Simulation summary

crystal	space group	method	result
Rb2HgAuI6	C2/m, No. 12	r²SCAN+rVV10	computed minimum direct band gap 0.33 eV; computed Eg^SOC 0.20 eV
KNaPtP2	Cmcm, No. 63	DFT (r2SCAN)	second-order elastic constant C11 62.3 GPa; second-order elastic constant C12 24.2 GPa; second-order elastic constant C13 8.2 GPa; second-order elastic constant C22 66.5 GPa; second-order elastic constant C23 36.0 GPa; second-order elastic constant C33 46.3 GPa